Simulation summary

Q: What does optB88-vdW//r²SCAN+rVV10 give for MoO2Cl2 adsorbed on a full inhibitor layer of aniline (bound by aniline → C6H6N* + ½ H2; 2.7 per nm²) on clean W(110) surface (1.48 nm² cell) (remark: not checked against measurements)?
A: The non-dissociative adsorption energy (negative if bound) is -2.46 eV.

Task: estimate the transition-state theory on rev-vdW-DF2//r²SCAN+rVV10 result for the reaction Ru(chd)(CO)2* + H2 → Ru(chd)(CO)2(H2) (which leaves the surface) on TiN(111), with a full layer of O in the places of the next N, and H on one O in three, carrying the product of Ru(chd)(CO)3 → Ru(chd)(CO)2* + CO (0.93 nm² cell, gas at 10 Pa) (remark: not checked against measurements).
Answer: log10 of the net rate per site in s⁻¹ at 150 °C, for this reaction in the absence of competing ones -1.7, log10 of the net rate per site in s⁻¹ at 250 °C, for this reaction in the absence of competing ones -0.6, log10 of the net rate per site in s⁻¹ at 350 °C, for this reaction in the absence of competing ones 0.1 and log10 of the net rate per site in s⁻¹ at 450 °C, for this reaction in the absence of competing ones 0.6

Q: What does HSE06-D3(BJ)//r²SCAN+rVV10 give for the reaction O-H* + Cu(hfac)2 → O-Cu(hfac)* + Hhfac (Cu(hfac)2 = bis(hexafluoroacetylacetonato)copper) on amorphous SiO2 with 4.1 OH per nm² (2.90 nm² cell) (remark: not checked against measurements; one patch of a glass that a learned potential made; the slab has a lower form)?
A: The adsorbed-product state energy with respect to the isolated reactants is -0.35 eV, the ΔE_rxn (separated reactants → separated products) is 0.10 eV and the desorption energy of the gaseous by-product is 0.44 eV.

Task: estimate the optB88-vdW//r²SCAN+rVV10 result for tricarbonyl(trimethylenemethane)ruthenium adsorbed on (2×1)-reconstructed Si(100) with each dimer capped by one NH2 and one H (NH2 groups all on the same side of the row) (1.18 nm² cell) (remark: not checked against measurements).
Answer: non-dissociative adsorption energy (negative if bound) -0.63 eV

Task: estimate the r²SCAN+rVV10 result for the reaction Ru(tmm)(CO)3 → Ru(tmm)(CO)2* + CO* (Ru(tmm)(CO)3 = tricarbonyl(trimethylenemethane)ruthenium) at a full inhibitor layer of FC6H4NH2 (bound by FC6H4NH2 → C6H5NF* + ½ H2; 2.5 per nm²), less one molecule per cell, on clean Ru(0001) surface (1.57 nm² cell) (remark: not checked against measurements).
Answer: adsorbed-product state energy with respect to the isolated reactants -3.50 eV

Q: What does transition-state theory on r²SCAN+rVV10 give for the reaction [C6H6N]* + Hf(MeCp)2Me2 → Me* + [C6H6N]Hf(MeCp)2Me (Hf(MeCp)2Me2 = dimethylbis(methylcyclopentadienyl)hafnium) at a full inhibitor layer of aniline (bound by aniline → C6H6N* + ½ H2; 5.4 per nm²), less one molecule per cell, on clean Cu(111) surface (1.48 nm² cell, gas at 10 Pa) (remark: not checked against measurements; a surface atom is drawn up, over an unknown barrier; with estimated vibrations)?
A: The Arrhenius activation energy of the gaseous product's desorption step, 250 °C is 1.10 eV, the log10 of the pre-exponential factor for product desorption in s⁻¹ at 250 °C is 19.0 and the log10 of the desorption rate constant of the gaseous product in s⁻¹ at 250 °C is 8.4.

Q: What does transition-state theory on r²SCAN+rVV10 give for the reaction MoCl5 → MoCl4* + Cl* at a full inhibitor layer of butylphosphonic acid (bound by BuPO3H2 → PC4H10O3* + ½ H2; 5.4 per nm²) on clean Co(0001) surface (1.47 nm² cell, gas at 10 Pa) (remark: not checked against measurements; a surface atom is drawn up, over an unknown barrier; an upper limit; from a constrained structure, not a true saddle; the true top may be higher; with estimated vibrations)?
A: The base-10 logarithm of the reactive sticking coefficient, 400 °C is -21.8.

Q: What does transition-state theory on HSE06-D3(BJ)//r²SCAN+rVV10 give for the reaction O-[C6H12BO2]* + MoO2Cl2 → O-MoOCl2(O[C6H12BO2])* at a full inhibitor layer of pinacolborane (bound by HBpin + H* → BC6H12O2* + H2; 2.7 per nm²), less one molecule per cell, on amorphous Al2O3 surface with an OH density of 7.2 nm⁻² (1.11 nm² cell, gas at 10 Pa) (remark: not checked against measurements; one patch of a glass that a learned potential made; the product can fall back, so it assumes a further step that takes 1 s; the slab has a lower form; with estimated vibrations)?
A: The log10 of the net rate per site in s⁻¹ at 250 °C, for this reaction in the absence of competing ones is -12.8, the log10 of the net rate per site in s⁻¹ at 400 °C, for this reaction in the absence of competing ones is -12.0 and the log10 of the net rate per site in s⁻¹ at 550 °C, for this reaction in the absence of competing ones is -12.5.

Q: What does transition-state theory on r²SCAN+rVV10 give for the reaction O-H* + HfCp(OMe)3 → O-Hf(C5H5)(OMe)2* + MeOH (HfCp(OMe)3 = (cyclopentadienyl)trimethoxohafnium) at a full inhibitor layer of aniline (bound by aniline + OH* → C6H6N* + H2O; 4.2 per nm²) on amorphous HfO2 with 6.7 OH per nm² (1.19 nm² cell, gas at 10 Pa) (remark: not checked against measurements; a surface atom is drawn up, over an unknown barrier; an unconfirmed saddle; one patch of a glass that a learned potential made; with estimated vibrations)?
A: The log10 of the net rate per site in s⁻¹ at 150 °C, for this reaction in the absence of competing ones is -26.0, the log10 of the net rate per site in s⁻¹ at 250 °C, for this reaction in the absence of competing ones is -22.4 and the log10 of the net rate per site in s⁻¹ at 350 °C, for this reaction in the absence of competing ones is -19.9.

Q: What does transition-state theory on r²SCAN+rVV10 give for the reaction MoO2(acac)2 → C10H13MoO6* + H* (by C-H scission, on the surface's metal atoms; MoO2(acac)2 = bis(acetylacetonato)dioxomolybdenum) on bare cubic TaN(100), distorted (1.54 nm² cell, gas at 10 Pa) (remark: this method missed its lab check on sticking probabilities; crowded by its periodic images; its electronic state is in doubt; other bonds change too; the ideal slab's distortion is peculiar to this cell)?
A: The log10 of the backward rate constant (s⁻¹) at 250 °C is 8.6.

Task: estimate the HSE06-D3(BJ)//r²SCAN+rVV10 result for the reaction N-H* + APTES → N-Si(OEt)2(C3H8N)* + EtOH (APTES = (3-aminopropyl)triethoxysilane) on amorphous Si3N4 with 4.3 NH2 and 4.3 NH per 100 Å² of surface (1.16 nm² cell) (remark: r2SCAN+rVV10 missed its lab check on barriers; a higher saddle may lie on the way; an unconfirmed saddle; its edge-sharing tetrahedra may be unusually reactive; one patch of a glass that a learned potential made; the slab has a lower form).
Answer: E_TS relative to the separated reactants 0.10 eV

Task: estimate the transition-state theory on rev-vdW-DF2//r²SCAN+rVV10 result for the reaction Mo(NtBu)2(NMe2)* + H2 → MoH(NtBu)2* + HNMe2 on amorphous MoO3 with 4.1 OH per nm² (a model of molybdenum's native oxide), carrying the product of O-H* + Mo(NtBu)2(NMe2)2 → O-Mo(NtBu)2(NMe2)* + HNMe2 (1.46 nm² cell, gas at 10 Pa) (remark: not checked against measurements; from a constrained structure, not a true saddle; one patch of a glass that a learned potential made; with estimated vibrations).
Answer: log10 of the net rate per site in s⁻¹ at 150 °C, for this reaction in the absence of competing ones -8.3, log10 of the net rate per site in s⁻¹ at 250 °C, for this reaction in the absence of competing ones -6.0, log10 of the net rate per site in s⁻¹ at 350 °C, for this reaction in the absence of competing ones -4.4 and log10 of the net rate per site in s⁻¹ at 450 °C, for this reaction in the absence of competing ones -3.2

Q: What does transition-state theory on r²SCAN+rVV10 give for the reaction MoO2Cl* + H2 → MoHO2* + HCl on wurtzite CoO(0001) with 5.7 bridging OH per nm² (a model of cobalt's native oxide), carrying the product of MoO2Cl2 → MoO2Cl* + Cl* (1.40 nm² cell, gas at 10 Pa) (remark: not checked against measurements)?
A: The log10 of the net rate per site in s⁻¹ at 150 °C, for this reaction in the absence of competing ones is -12.0, the log10 of the net rate per site in s⁻¹ at 250 °C, for this reaction in the absence of competing ones is -9.3, the log10 of the net rate per site in s⁻¹ at 350 °C, for this reaction in the absence of competing ones is -7.4 and the log10 of the net rate per site in s⁻¹ at 450 °C, for this reaction in the absence of competing ones is -6.1.

Task: estimate the HSE06-D3(BJ)//r²SCAN+rVV10 result for the reaction O-H* + RuO4 → O-RuO3(OH)* on hydroxylated hexagonal La2O3(0001), with 10.0 OH per nm² (1.20 nm² cell) (remark: r2SCAN+rVV10 missed its lab check on barriers; an electron probably moves on adsorption; its electronic state is in doubt; the slab has a lower form; the surface has many forms, and lower ones may exist).
Answer: activation energy from the adsorbed state 0.75 eV

Task: estimate the r²SCAN+rVV10 result for the reaction [C5H14NSi]* + Ru(EtCp)2 → EtCp* + [C5H14NSi]Ru(EtCp)* (Ru(EtCp)2 = bis(ethylcyclopentadienyl)ruthenium) at a full inhibitor layer of (dimethylamino)trimethylsilane (bound by SiMe3(NMe2) → SiC5H14N* + ½ H2; 2.0 per nm²) on clean Rh(111) surface (0.99 nm² cell) (remark: not checked against measurements; from a constrained structure, not a true saddle; r2SCAN+rVV10's magnetism here may be an artefact).
Answer: E_TS relative to the separated reactants 5.07 eV